Simulation summary

(C₄H₆O₂N₂)(C₄H₄O₄) (P1̄, No. 2) by r2SCAN+rVV10 => formation energy -0.6 eV per atom
KLi₂AsO₄ (I4̄2m, No. 121) by r²SCAN => formation energy -2.0 eV per atom
Lu₅Pd₂In₄ (Pbam, No. 55) by r²SCAN => formation energy -0.7 eV per atom
Ni₃Zn₂Si (Cmmm, No. 65) by r²SCAN => formation energy -0.4 eV per atom
Y₆As₃P₂Te (C2/m, No. 12) by r²SCAN => formation energy -1.8 eV per atom
UP₂O₇ (Pna2₁, No. 33) by r2SCAN+U => formation energy -2.9 eV per atom [expt.: UP2O7 (α, Pa-3): formation enthalpy -2852 kJ/mol (298 K)]
Ba₂CuAgN (P2₁/m, No. 11) by r2SCAN+rVV10 => formation energy -0.3 eV per atom
ZrCo₄Ag (F4̄3m, No. 216) by r²SCAN => formation energy -0.1 eV per atom
K₃SmSi₂O₇ (P6₃/mcm, No. 193) by r²SCAN => formation energy -2.9 eV per atom
SrAgSb₂ (Pnma, No. 62) by r2SCAN+rVV10 => formation energy -0.6 eV per atom
Ca₂Zn₄Ga₃Al (P4̄m2, No. 115) by r²SCAN => formation energy -0.4 eV per atom
VPd₆Cd (P4/mmm, No. 123) by r²SCAN => formation energy -0.3 eV per atom
Mg₃Rh₂PtZn₃ (P6̄2m, No. 189) by r²SCAN => formation energy -0.4 eV per atom
BaHgNiF₆ (P3̄1c, No. 163) by r2SCAN+U => formation energy -2.7 eV per atom
LaYInGa (F4̄3m, No. 216) by r²SCAN => formation energy -0.6 eV per atom
BaY₂O₂ (I4/mmm, No. 139) by r2SCAN+rVV10 => formation energy -2.5 eV per atom
TbRhIn₅ (P4/mmm, No. 123) by r²SCAN => formation energy -0.6 eV per atom
FeCo₆ (R3̄m, No. 166) by r²SCAN => formation energy -0.1 eV per atom
Bi₂ScAlO₆ (P2₁/c, No. 14) by r²SCAN => formation energy -2.4 eV per atom
YFe2B2 (I4/mmm) by r²SCAN => formation energy -0.3 eV per atom
Cu₃Au₈Ga₂ (P2/m, No. 10) by r²SCAN => formation energy 0.0 eV per atom
BiCrWO₆ (P4₂nm, No. 102) by r2SCAN+U => formation energy -2.0 eV per atom
Co6GeSi (P4/mmm) by r²SCAN => formation energy -0.1 eV per atom
MgHfPd4Zn2 (P4/mmm) by r²SCAN => formation energy -0.7 eV per atom
Bi2AlCrO6 (R3) by r2SCAN+U => formation energy -2.1 eV per atom
RbVBrCl₄ (C2/m, No. 12) by r2SCAN+U+rVV10 => formation energy -1.4 eV per atom
CaMgAl₄ (F4̄3m, No. 216) by r²SCAN => formation energy -0.2 eV per atom
Ni2Se3O8 (C2/c) by r2SCAN+U => formation energy -1.0 eV per atom
C₇H₇ClN₄O (P1̄, No. 2) by r2SCAN+rVV10 => formation energy 0.0 eV per atom
Na3Th2PaTe6 (C2/m) by r2SCAN+rVV10 => formation energy -1.2 eV per atom
TlMn₂OsO₈ (Cmmm, No. 65) by r2SCAN+U => formation energy -1.4 eV per atom
C16H13ClO3S (P-1) by r2SCAN+rVV10 => formation energy -0.2 eV per atom